At the PBEsol level, ordered Ga0.75Al0.25As0.5Sb0.5 [R3m] (-1% strain applied along the [1-100] axis) shows a mean transverse normal strain of 0.291 %.

According to PET-OMat-S (machine-learned potential), As1 Ga1 P4 Sb4 [Imm2] has a V/N of 27.6 Å^3/atom.

At the LDA level, Ca1 Sn1 Te2 [P4/mmm] (biaxially strained by -1.5% in the (001) plane) shows a V/N of 29.4 Å^3/atom.

At the PBEsol level, Ga3AlP3N [Pm] shows a formation energy per atom of -0.42 eV/atom.